Computed values

## IrAg7 [Fm-3m]
r²SCAN results
formation energy per atom: 0.17 eV/atom

## Ta3O7F [Cmmm]
r²SCAN results
formation energy per atom: -3.09 eV/atom

## Ga2AsSe [P4/mmm]
r²SCAN results
formation energy per atom: -0.26 eV/atom

## Hg2SnS4 [I-42m]
r2SCAN+rVV10 results
formation energy per atom: -0.30 eV/atom

## Co5Ni4 [I4/mmm]
r²SCAN results
formation energy per atom: 0.00 eV/atom

## LaAuO2 [P21/m]
r²SCAN results
formation energy per atom: -2.37 eV/atom

## CdI2-type HfTe2
rev-vdW-DF2 results
formation energy per atom: -0.81 eV/atom

## ZrB [R-3m]
optB86b-vdW results
formation energy per atom: -0.75 eV/atom

## InGeTe3 [R-3]
r2SCAN+rVV10 results
formation energy per atom: -0.27 eV/atom

## CoPt8 [I4/mmm]
r²SCAN results
formation energy per atom: -0.08 eV/atom

## Y3FeGe3 [C2/m]
r²SCAN results
formation energy per atom: -0.80 eV/atom

## Ho4CdS7 [Cm]
r²SCAN results
formation energy per atom: -2.10 eV/atom

## Ni4Ga3Si [R3]
r²SCAN results
formation energy per atom: -0.43 eV/atom

## CaAl2O4 [P21/c]
HSEsol results
formation energy per atom: -3.23 eV/atom
measured: formation enthalpy -2326.3 kJ/mol (298.15 K)

## Fe [Im-3m], no spin
r²SCAN results
formation energy per atom: 1.06 eV/atom

## Mg3NiO4 [I4/mmm]
r2SCAN+U results
formation energy per atom: -2.61 eV/atom

## half-Heusler ErNiBi
r2SCAN+rVV10 results
formation energy per atom: -0.78 eV/atom

## Mg3ZnSe4 [P-43m]
r2SCAN+rVV10 results
formation energy per atom: -1.28 eV/atom

## CaGa4O7 [C2/c]
HSE06 results
formation energy per atom: -2.19 eV/atom

## SrZn2O3 [Pmn21]
r²SCAN results
formation energy per atom: -2.02 eV/atom

## VOCl [Pmmn]
r2SCAN+U+rVV10 results
formation energy per atom: -2.10 eV/atom
measured: formation enthalpy -144 kcal/mol (298 K)

## Cu2CdO4 [I41/amd]
r2SCAN+U results
formation energy per atom: -0.78 eV/atom

## MgIn2O4 [Pnma]
r²SCAN results
formation energy per atom: -2.01 eV/atom

## CuGaTeS [I212121]
HSEsol results
formation energy per atom: -0.52 eV/atom